1. a single N adatom on bare TiN(111), ending in Ti: rev-vdW-DF2 (remark: the program warned about an electronic state) nearest-neighbor Ti distance at the saddle point of the minimum-barrier hop 1.86 angstrom, saddle-point height over the outermost atom of the clean surface, lowest-energy hopping path 1.25 angstrom, Bader charge at the saddle point of the lowest-barrier hop -1.38 e, absolute value of the Hirshfeld-projected spin moment on the adatom, easiest-hop TS 0.00 Bohr magnetons
2. clean (0001) surface of ruthenium, reaction AlMe2(OiPr) → AlMe(OiPr)* + Me* (AlMe2(OiPr) = isopropoxodimethylaluminium), 1.01 nm² cell, gas at 10 Pa: transition-state theory on rev-vdW-DF2//r²SCAN+rVV10 (remark: this method missed its lab check on sticking probabilities; an upper limit; no saddle was found) log10 of the reaction probability per impingement at T = 250 °C 0.0
3. Al$_3$Lu (No. 221), lutetium monovacancy (V$_{Lu}$): RPBE + dilute-defect thermodynamics (remark: not checked against measurements) effective energy of formation of the defect at low temperature, stoichiometric crystal 1.10 eV
4. corundum (Al$_2$O$_3$), rhodium dopant on an aluminum site (Rh$_{Al}$), net spin 1 μB at charge -1 and 2 μB at charge -2: hybrid DFT (HSE06) (remark: such values missed their lab check) structural relaxation energy of the q = -1 state from the atomic positions of the q = -2 state 1.61 eV, S$_{HR}$ in charge state -1, from the geometry of charge state -2 26, ħω_eff, charge state q = -1, along the -1/-2 configuration coordinate 55 meV, structural relaxation energy of the q = -2 state from the atomic positions of the q = -1 state 1.67 eV, S$_{HR}$ in charge state -2, from the geometry of charge state -1 29, ħω_eff, charge state q = -2, along the -1/-2 configuration coordinate 51 meV
5. adsorbed Cu 4-mer on O-modified Mo(110) (2×1 adlayer, θ = 1/2, threefold-coordinated sites), lowest form found, unreacted with the surface: r²SCAN+rVV10 (remark: this method missed its lab check; a larger cell may hold a lower, longer shape; rests on an intact structure that is metastable against reacting with the surface) E$_{frag}$ (2 + 2 atoms, fragments adsorbed) 0.41 eV
6. an isolated pair of neutral F and Fe atoms, lowest electronic state found, relative to the separate atoms: scalar-relativistic PBE0 (remark: not checked against measurements) interaction energy at a separation of 0.4 Å 941.3 eV, interaction energy at a separation of 0.45 Å 652.5 eV, interaction energy at a separation of 0.5 Å 458.7 eV, interaction energy at a separation of 0.6 Å 239.1 eV, interaction energy at a separation of 0.7 Å 134.2 eV, interaction energy at a separation of 0.8 Å 79.79 eV
7. densified SiO$_2$ glass, one CH4 molecule, at one cell's lowest site, centred 2.91 Å from the nearest atom of the undisturbed glass, closest contact H to O 2.46 Å, at rest: r²SCAN+rVV10 (remark: the glass is a bond-switching model) q$_{Bader}$(molecule) 0.01 e, longest molecular bond length 1.090 angstrom, maximum host-atom displacement 0.12 angstrom, E$_{strain}$ (glass) 0.03 eV
8. monoclinic HfO2 (P21/c), Cu on Hf's site, charge 0, spin 1/2, about C1 symmetry, nucleus: O with 2 Hf at 2.06 to 2.09 Å and 1 O at 2.35 Å, with the most spin: DD-PBE0 on HSE06 geometries (remark: a lower, rearranged state exists) ¹⁷O A$_{iso}$ -42.6 MHz, ¹⁷O dipolar hyperfine coupling T (A∥ = a$_{iso}$ + 2T) -117 MHz, nuclear quadrupole coupling constant of ¹⁷O -12.9 MHz, Voronoi spin population of the atom 0.761 electrons
9. amorphous In-Ga-Zn-O (In:Ga:Zn = 1:2:1), Ga atom (bonded to 4 O; 3.81 Å from the defect) at interstitial H (charge -1; as H on metal; nearest metals In at 1.8 Å, In at 2.6 Å, In at 3.2 Å, In at 3.4 Å and Ga at 3.4 Å): DFT (r2SCAN) (remark: such values missed their lab check; a learned potential made the glass; usually not the lowest form at this charge) ⁷¹Ga quadrupolar coupling constant C_Q 12.2 MHz, quadrupole asymmetry parameter η 0.56
10. p-OSG (SiCOH) with 2 CH3 per 3 Si (cell composition Si$_{27}$C$_{18}$O$_{45}$H$_{54}$), one Ne atom, at one cell's lowest site, centred 2.69 Å from the nearest atom of the undisturbed glass, closest contact Ne to H 2.75 Å: r²SCAN on r²SCAN+rVV10 geometries (remark: not checked against measurements; the glass is a bond-switching model) incorporation energy relative to the isolated gas species (negative if bound) -0.05 eV
11. Li–Cu pair (neutral atoms, isolated), lowest electronic state found, positive if the Cu end is positive: scalar-relativistic r²SCAN dipole moment at R = 0.07 Å -0.26 D, dipole moment at R = 0.1 Å -0.28 D, dipole moment at R = 0.125 Å -0.23 D, dipole moment at R = 0.15 Å -0.17 D, dipole moment at R = 0.2 Å -0.16 D, dipole moment at R = 0.25 Å -0.24 D
12. Si$_3$H$_8$* dissociation into SiH$_3$SiH$_2$SiH$_2$* and H* on Si-terminated C54 TiSi$_2$(111) with 8.8 Si adatoms per nm², 1.36 nm² cell: RPBE//rev-vdW-DF2 reverse reaction barrier with respect to separately adsorbed products 1.53 eV, transition-state level on the energy profile, with the gas-phase reactant as zero 1.28 eV